## fluorine-covered α-cristobalite SiO₂(101) at 4.9 F atoms/nm², etch step (*O)SiF3 + CHF3(g) → *OCHF2 + SiF4(g) (CHF3 breaking the last Si-O back bond; once the site has reacted with 2 HF), supercell cross-section 1.63 nm²
r2SCAN+rVV10 results
remark: this method missed its lab check on barriers
activation barrier (from the adsorbed state): 2.42 eV
transition-state energy (relative to the separated reactants): 2.19 eV
reverse barrier (from the adsorbed products): 2.50 eV
overall barrier (largest rise from any state to a later one, desorption included): 2.42 eV

## (111) face of silicon capped with hydrogen atoms, reaction BH3(g) + H* → BH2* + H2(g) (exchange with a surface group; the two bonds swap partners) at a surface Si atom, periodic surface cell, 1.15 nm²
ωB97M-V//r2SCAN+rVV10 with a CCSD(T) cluster correction results
remark: not checked against measurements; a higher saddle may lie on the way; no saddle was found
activation barrier (from the adsorbed state): 0.67 eV

## otherwise H-covered Si(110), reaction BH3(g) → BH2* + H* (dissociative adsorption) at two bonded surface atoms (bare Ge and bare Ge), 1.25 nm² cell
RPBE//r2SCAN+rVV10 results
remark: r2SCAN+rVV10 missed its lab check on barriers
activation barrier (from the adsorbed state): 0.15 eV
transition-state energy (relative to the separated reactants): -0.54 eV
reverse barrier: 0.33 eV

## amorphous Si₃N₄ with 4.3 NH₂ and 4.3 NH per 100 Å² of surface, reaction N-H* + SiMe3(OMe) → N-SiMe3* + MeOH (SiMe3(OMe) = methoxytrimethylsilane), simulation cell cross-section 1.16 nm²
r2SCAN+rVV10 results
remark: this method missed its lab check on barriers; a higher saddle may lie on the way; its edge-sharing tetrahedra may be unusually reactive; one patch of a glass that a learned potential made; the slab has a lower form
activation barrier (from the adsorbed state): 1.42 eV
transition-state energy (relative to the separated reactants): 0.70 eV